First-principles data

[r2SCAN] BaO6Ru2Sr (space group P6_3/mmc) (remark: doubtful: the cell and its end members may not have kept one structure): energy of mixing from BaRuO3 and SrRuO3 in the P63/mmc structure = 9.313 meV/atom